First-principles data

PBEsol predicts that ZrO2: monoclinic ZrO2 with 3 O removed, in charge state +1, structure 33cf15 has an energy relative to the starting structure of -0.26 eV.

PBEsol gives GaN: GaN with 1 C, 1 O and 1 H added, and 2 Ga and 1 N removed, structure fa3dbe an energy relative to the starting structure of -14.24 eV.

PBEsol gives MgO: MgO with 2 B and 1 H added, and 3 Mg removed, in charge state −2, structure 110d0b an energy relative to the starting structure of 1.04 eV.

PBEsol gives Si: silicon with 1 B, 1 N and 2 H added, and 1 Si removed, structure 74053e an energy relative to the starting structure of -0.46 eV.